crystal & space group & case & functional & remark & result \\
\hline
the second intermediate in the aqueous cleavage of the Al-N bond of Al(OH)2(H2O)-NHAl(OH)2(H2O) (a cluster model of AlN) by H2O2 (keeping its O-O bond) & - & 3 further explicit waters, etchant at 1 mol/L, a path on which the metal first binds the new group; at this point: with the bond whole and a new group other than water on the metal & ωB97M-V/SMD//B3LYP-D4 & - & Wiberg bond order between the central Al and the leaving N 0.47; central Al atomic charge (IAO) 1.48 e; IAO-derived partial atomic charge on the N being displaced -1.05 e \\
C40 niobium digermanide & - & r2SCAN structure & r2SCAN + SOC & - & average Fermi velocity 4.26 ×10⁵ m/s \\
nickel monosilicide & Pnma, #62 & free-standing [010] NW (diameter 1.28 nm), 36 atoms per repeat, as Ni18Si18 & PBEsol on rescaled r2SCAN geometries & this method missed its lab check on elements' work functions & work function 4.62 eV \\
TlSc₃C & Pm3̄m, #221 & r2SCAN structure & PBEsol & its Fermi surface is small, so slight doping could change this greatly & average Fermi velocity 1.77 ×10⁵ m/s \\